PrMnB4 in Pbam, orthorhombic
functional: r2SCAN
V/N: 11 A^3/atom

Zr3Al6Ge in Cmmm, orthorhombic
functional: r2SCAN
calculated band gap: 0.0 eV

W3B2 in P4/mbm, tetragonal
functional: r2SCAN
bulk modulus K: 350 GPa

ScTe2 in P-3m1, trigonal
functional: r2SCAN+D4
V/N: 30 A^3/atom

NiTi(PO4)2 in C2/m, monoclinic, element: O
functional: r2SCAN+U
surface V_O formation energy: 4.12 eV

GaTaO4 in C2/m, monoclinic
functional: HSE06, of the electrons alone, at long wavelengths
linear birefringence: 0.065
refractive index n: 1.935

CsTlTe2 in I4/mcm
functional: r2SCAN+rVV10
volumetric mass density: 6.24 g/cm^3
decomposition energy (negative if stable): 11 meV atom⁻¹
E_coh: 2.73 eV per atom

HgCdBe3Se5 in C222_1, orthorhombic
functional: r2SCAN+rVV10
calculated band gap: 2.0 eV